Crystal  Symmetry  Method  Magnetization M [μ_B/atom]
trigonal BaCdZnP2  P3m1, no. 156  r²SCAN  0.00
BiCdO3  R3  r²SCAN  0.00
trigonal Ge2Si4As  P-3m1, no. 164  r2SCAN+D4  0.00
orthorhombic ReO2  Pbcn, no. 60  r²SCAN  0.00
orthorhombic Hf2Ta2O9  Amm2, no. 38  r²SCAN  0.00
monoclinic SrPtH4  C2/c, no. 15  r2SCAN+rVV10  0.00
orthorhombic PF3  Pnma, no. 62  r2SCAN+rVV10  0.00
Sc17Ti18N36  I-4m2  GGA-PBEsol  0.00